DFT results

With PBEsol, we obtain for ordered SrZr0.5Ti0.5O3 (space group I4/m) (+3% biaxial strain in the (110) plane) (remark: doubtful: the result may have an error that comes from the set-up or the analysis) an electron effective mass of 0.82 m_0.

With revTPSS, we obtain for MoAl (space group Cmmm) a density of states within about 0.2 eV of the Fermi energy of 0.544 states/eV per atom and an average electron speed at the Fermi level of 6.238 10⁵ m/s.

Calculations on a nanosheet of Bi3SbS6 with PBEsol yield a ΔEf of -0.33 eV per atom.

Calculations on ZrTaSiGe (space group Pmm2) (at 8 GPa) with PET-OMAD-S (machine-learned potential) yield an average volume per atom of 16.2 Å³/atom.

With rVV10, we obtain for AlB2Sb3 (space group P3m1) a density of states within about 0.4 eV of the Fermi energy of 0.357 states/eV per atom.

Calculations on a sheet of PbO (+1% biaxial strain in its plane) with PBEsol yield an electron effective mass of 0.38 m_0.

With RPBE, we obtain for Ge5Si9 (space group R3m) (+1% biaxial strain in the (10-10) plane) an electron effective mass of 0.29 m_0.

Calculations on Sr3Hg (space group Fm-3m) with PBE+D3 yield a density of states within about 0.2 eV of the Fermi energy of 0.856 states/eV per atom and an average electron speed at the Fermi level of 3.141 10⁵ m/s.

In the lab, CdCl2 (R-3m) shows a formation enthalpy of -391.5 kJ/mol (298 K). Calculations on cadmium chloride (space group R-3m) with PBE+D2 (remark: doubtful: it includes the strain energy of another functional's geometry) yield a ΔEf of -1.12 eV per atom.

With MACE-MPA-0 (machine-learned potential), we obtain for KBiTi2O6 (space group Fm-3m) a ΔEf of -2.47 eV per atom.

With PBEsol, we obtain for Sr3ZrTiRuO9 (space group P3m1) (-0.8% uniaxial strain along [0001]) a magnetic moment per atom of 0.13 Bohr magnetons per atom.

Calculations on Ga5AlN6 (space group P31m) with vdW-DF-cx yield a calculated E_gap of 2.13 eV.

With PBEsol, we obtain for sodium lanthanum titanate (space group I-42m) (-2.4% biaxial strain in the (100) plane) a calculated E_gap of 2.01 eV.

Calculations on AgAuNi4Sn4 (space group Pm) (+2.4% uniaxial strain along [010], other dimensions held) with LDA yield a nearest-neighbor distance averaged over all atoms of 2.555 angstrom, a distance from nickel to the closest atom in its first coordination shell of 2.479 angstrom and a longest Ni bond length in the first coordination shell of 2.822 angstrom.

With RPBE, we obtain for CsVBr3 (space group P63/mmc) (+4.5% biaxial strain in the (10-10) plane) (remark: not the ground state) a calculated E_gap of 0.93 eV.

With PBEsol, we obtain for ordered Na3Ga0.5Al0.5F6 (space group R-3m) (remark: doubtful) a direction-averaged hole mass mh (harmonic mean) of 3.711 m_0.

With PBE, we obtain for MnCoF4 (space group Cmm2) a highest spin moment of any atom of 4.544 Bohr magnetons.

With PBEsol, we obtain for ordered InSe0.75S0.25 (space group Pm-3m) a density of states within about 0.2 eV of the Fermi energy of 0.507 states/eV per atom.

Calculations on Ga2NP (space group P3m1) with r2SCAN yield a cell length a of 3.514 angstrom, a lattice constant c of 5.835 angstrom, a crystallographic density Dx of 4.908 g cm⁻³, a nearest-neighbor distance averaged over all atoms of 2.067 angstrom, a distance from nitrogen to the closest atom in its first coordination shell of 1.957 angstrom and a longest N bond length in the first coordination shell of 2.102 angstrom.

Calculations on PtCoSe2 (space group R-3m) with PET-OMAD-S (machine-learned potential) (remark: without LO-TO splitting) yield a highest phonon wavenumber at q = 0 (without LO–TO splitting) of 307 cm^-1.

With r2SCAN+D3(BJ), we obtain for AuCdSn2 (space group P-3m1) (remark: doubtful: it includes the strain energy of another functional's geometry) a total energy minus that of the P-6m2 configuration in which 50% of pairs are unlike of -53.86 meV atom⁻¹.

Calculations on ordered VW0.5Mo0.5S4 (space group Pmm2) (-1.5% biaxial strain in the (010) plane) with PBE+D3(BJ) yield a longest Mo bond length in the first coordination shell of 2.378 angstrom and a strain perpendicular to the (010) plane of 0.447 %.

With r2SCAN, we obtain for Hf3NbTi2N6 (space group C2/m) an average volume per atom of 10.8 Å³/atom.

Calculations on Ca2In3As3 (space group P4mm) with PET-OMat-S (machine-learned potential) yield an average volume per atom of 25.0 Å³/atom.